{"compound": "β-ZrNCl", "method": "r²SCAN+rVV10", "electrons per atom (filled shells, Zr 4d)": 2.0, "band centre from the valence band top (filled shells, Zr 4d) [eV]": -3.27, "electrons per atom (filled shells, N 2p)": 4.1, "band centre from the valence band top (filled shells, N 2p) [eV]": -2.52, "electrons per atom (filled shells, Cl 3p)": 5.4, "band centre from the valence band top (filled shells, Cl 3p) [eV]": -3.05}
{"compound": "RhTe2", "space_group": "C2/m", "method": "r2SCAN meta-GGA", "electrons per atom (filled shells, Rh 4d)": 8.3, "band centre from the Fermi level (filled shells, Rh 4d) [eV]": -3.08, "electrons per atom (filled shells, Te 5s)": 1.8, "band centre from the Fermi level (filled shells, Te 5s) [eV]": -12.01, "electrons per atom (filled shells, Te 5p)": 4.0, "band centre from the Fermi level (filled shells, Te 5p) [eV]": -3.83}
{"compound": "Tl2EuCl8", "space_group": "P2/c", "method": "r²SCAN+rVV10", "electrons per atom (filled shells, Tl 6s)": 1.1, "band centre from the Fermi level (filled shells, Tl 6s) [eV]": -7.36, "electrons per atom (filled shells, Tl 6p)": 1.2, "electrons per atom (filled shells, Eu 5d)": 1.3, "electrons per atom (filled shells, Eu 4f)": 6.7, "band centre from the Fermi level (filled shells, Eu 4f) [eV]": -0.24}
{"compound": "C12H8Cl2N2O5", "space_group": "Cc", "method": "r²SCAN+rVV10", "electrons per atom (filled shells, C 2p)": 2.3, "band centre from the valence band top (filled shells, C 2p) [eV]": -5.83, "electrons per atom (filled shells, H 1s)": 0.5, "band centre from the valence band top (filled shells, H 1s) [eV]": -7.35, "electrons per atom (filled shells, O 2p)": 4.6, "band centre from the valence band top (filled shells, O 2p) [eV]": -4.01}
{"compound": "Pd8Pt2Ge", "space_group": "C2/m", "method": "r2SCAN meta-GGA", "electrons per atom (filled shells, Ge 4p)": 2.5, "band centre from the Fermi level (filled shells, Ge 4p) [eV]": -4.42}
{"compound": "Sr2LaMn3O9", "space_group": "C2/c", "method": "r²SCAN+U", "electrons per atom (filled shells, La 5d)": 1.1, "band centre from the Fermi level (filled shells, La 5d) [eV]": -3.70, "electrons per atom (filled shells, La 4f)": 0.2, "band centre from the Fermi level (filled shells, La 4f) [eV]": -2.72, "electrons per atom (filled shells, Mn 3d)": 4.8, "band centre from the Fermi level (filled shells, Mn 3d) [eV]": -4.65}
{"compound": "Pd8Au2As", "space_group": "P4/mmm", "method": "r2SCAN meta-GGA", "electrons per atom (filled shells, Pd 4d)": 9.3, "band centre from the Fermi level (filled shells, Pd 4d) [eV]": -2.42, "electrons per atom (filled shells, Au 5d)": 9.7, "band centre from the Fermi level (filled shells, Au 5d) [eV]": -3.94, "electrons per atom (filled shells, As 4s)": 1.6, "band centre from the Fermi level (filled shells, As 4s) [eV]": -12.40}
{"compound": "3R-ZrCl2", "method": "r²SCAN+rVV10", "electrons per atom (filled shells, Zr 4d)": 2.8, "band centre from the valence band top (filled shells, Zr 4d) [eV]": -2.76, "electrons per atom (filled shells, Cl 3p)": 5.3, "band centre from the valence band top (filled shells, Cl 3p) [eV]": -5.83}
{"compound": "MgNi12Ga3", "space_group": "P4/mmm", "method": "r2SCAN meta-GGA", "electrons per atom (filled shells, Ni 3d)": 8.9, "band centre from the Fermi level (filled shells, Ni 3d) [eV]": -1.93, "electrons per atom (filled shells, Ga 4s)": 1.3, "band centre from the Fermi level (filled shells, Ga 4s) [eV]": -7.43, "electrons per atom (filled shells, Ga 4p)": 2.5, "band centre from the Fermi level (filled shells, Ga 4p) [eV]": -4.34}
{"compound": "TiMoTe3F", "space_group": "P3m1", "method": "r²SCAN+rVV10", "electrons per atom (filled shells, Ti 3d)": 2.7, "band centre from the valence band top (filled shells, Ti 3d) [eV]": -1.86, "electrons per atom (filled shells, Mo 4d)": 5.4, "band centre from the valence band top (filled shells, Mo 4d) [eV]": -2.69, "electrons per atom (filled shells, Te 5s)": 1.8, "band centre from the valence band top (filled shells, Te 5s) [eV]": -11.63}
{"compound": "Li2CaP2O7", "space_group": "R32", "method": "r2SCAN meta-GGA", "electrons per atom (filled shells, P 3p)": 1.1, "band centre from the valence band top (filled shells, P 3p) [eV]": -4.85, "electrons per atom (filled shells, O 2p)": 5.1, "band centre from the valence band top (filled shells, O 2p) [eV]": -2.42}
{"compound": "KTlSr2Cl6", "space_group": "R3", "method": "r²SCAN+rVV10", "electrons per atom (filled shells, K 3p)": 6.0, "band centre from the valence band top (filled shells, K 3p) [eV]": -11.60, "electrons per atom (filled shells, Tl 6s)": 2.0, "band centre from the valence band top (filled shells, Tl 6s) [eV]": -2.71, "electrons per atom (filled shells, Tl 6p)": 0.7, "electrons per atom (filled shells, Cl 3p)": 5.8}
{"compound": "SnV(PO4)2", "space_group": "P2_1/m", "method": "r²SCAN+U", "electrons per atom (filled shells, Sn 5s)": 0.7, "band centre from the valence band top (filled shells, Sn 5s) [eV]": -10.84, "electrons per atom (filled shells, Sn 5p)": 0.9, "band centre from the valence band top (filled shells, Sn 5p) [eV]": -8.38, "electrons per atom (filled shells, V 3d)": 3.4, "band centre from the valence band top (filled shells, V 3d) [eV]": -0.83}
{"compound": "Ti2NbFe9", "space_group": "R-3m", "method": "r2SCAN meta-GGA", "electrons per atom (filled shells, Ti 3d)": 2.9, "band centre from the Fermi level (filled shells, Ti 3d) [eV]": -2.04, "electrons per atom (filled shells, Nb 4d)": 4.3, "band centre from the Fermi level (filled shells, Nb 4d) [eV]": -2.60, "electrons per atom (filled shells, Fe 3d)": 6.8, "band centre from the Fermi level (filled shells, Fe 3d) [eV]": -2.67}
{"compound": "Pt2SbTe3", "space_group": "P-3m1", "method": "r²SCAN+rVV10", "electrons per atom (filled shells, Te 5s)": 1.9, "band centre from the Fermi level (filled shells, Te 5s) [eV]": -11.98, "electrons per atom (filled shells, Te 5p)": 4.1, "band centre from the Fermi level (filled shells, Te 5p) [eV]": -3.89}
{"compound": "C14H10N2O4W", "space_group": "C2/c", "method": "r²SCAN+rVV10", "electrons per atom (filled shells, N 2p)": 3.2, "band centre from the valence band top (filled shells, N 2p) [eV]": -5.21, "electrons per atom (filled shells, H 1s)": 0.6, "band centre from the valence band top (filled shells, H 1s) [eV]": -6.73, "electrons per atom (filled shells, W 5d)": 5.0, "band centre from the valence band top (filled shells, W 5d) [eV]": -2.26}
{"compound": "YScNiZn", "space_group": "F-43m", "method": "r2SCAN meta-GGA", "electrons per atom (filled shells, Y 4d)": 2.6, "band centre from the Fermi level (filled shells, Y 4d) [eV]": -2.01, "electrons per atom (filled shells, Sc 3d)": 1.9, "band centre from the Fermi level (filled shells, Sc 3d) [eV]": -1.69, "electrons per atom (filled shells, Ni 3d)": 8.9, "band centre from the Fermi level (filled shells, Ni 3d) [eV]": -1.82}
{"compound": "Sc12Ni6Pd", "space_group": "Im-3", "method": "r2SCAN meta-GGA", "electrons per atom (filled shells, Sc 3d)": 1.9, "band centre from the Fermi level (filled shells, Sc 3d) [eV]": -1.49, "electrons per atom (filled shells, Ni 3d)": 8.9, "band centre from the Fermi level (filled shells, Ni 3d) [eV]": -2.22, "electrons per atom (filled shells, Pd 4d)": 9.3, "band centre from the Fermi level (filled shells, Pd 4d) [eV]": -3.16}
{"compound": "Y8RhGa2", "space_group": "C2/m", "method": "r2SCAN meta-GGA", "electrons per atom (filled shells, Y 4d)": 2.0, "band centre from the Fermi level (filled shells, Y 4d) [eV]": -1.37, "electrons per atom (filled shells, Rh 4d)": 8.4, "band centre from the Fermi level (filled shells, Rh 4d) [eV]": -2.68, "electrons per atom (filled shells, Ga 4s)": 1.2, "band centre from the Fermi level (filled shells, Ga 4s) [eV]": -6.28}
{"compound": "Ba2Eu2Sb2O", "space_group": "I4/mmm", "method": "r²SCAN+rVV10", "electrons per atom (filled shells, Ba 5p)": 5.9, "band centre from the Fermi level (filled shells, Ba 5p) [eV]": -14.35, "electrons per atom (filled shells, Eu 5d)": 1.4, "band centre from the Fermi level (filled shells, Eu 5d) [eV]": -3.41, "electrons per atom (filled shells, Eu 4f)": 6.9, "band centre from the Fermi level (filled shells, Eu 4f) [eV]": -0.31}
{"compound": "C15H8BrCl2FO", "space_group": "Pc", "method": "r²SCAN+rVV10", "electrons per atom (filled shells, Br 4p)": 5.0, "band centre from the valence band top (filled shells, Br 4p) [eV]": -2.11, "electrons per atom (filled shells, Cl 3p)": 5.0, "band centre from the valence band top (filled shells, Cl 3p) [eV]": -3.34, "electrons per atom (filled shells, F 2p)": 5.2, "band centre from the valence band top (filled shells, F 2p) [eV]": -6.15}
{"compound": "Tl4GeBr6", "space_group": "P4/mnc", "method": "r²SCAN+rVV10", "electrons per atom (filled shells, Br 4p)": 5.3, "band centre from the valence band top (filled shells, Br 4p) [eV]": -2.04}
{"compound": "Pd4PtAgAu2", "space_group": "P4/mmm", "method": "r2SCAN meta-GGA", "electrons per atom (filled shells, Pd 4d)": 9.4, "band centre from the Fermi level (filled shells, Pd 4d) [eV]": -2.26, "electrons per atom (filled shells, Pt 5d)": 9.0, "band centre from the Fermi level (filled shells, Pt 5d) [eV]": -2.68, "electrons per atom (filled shells, Ag 4d)": 9.8, "band centre from the Fermi level (filled shells, Ag 4d) [eV]": -4.25}
{"compound": "SmPtGe", "space_group": "Pmmn", "method": "r2SCAN meta-GGA", "electrons per atom (filled shells, Ge 4p)": 2.9, "band centre from the Fermi level (filled shells, Ge 4p) [eV]": -3.23}